Calculated properties

[DFT (LDA)] Ir7In (Fm-3m): νH = 0.273, polycrystalline longitudinal sound velocity = 5.361 km/s, isotropic aggregate VS = 2.995 km/s, θD from elastic constants = 407.5 K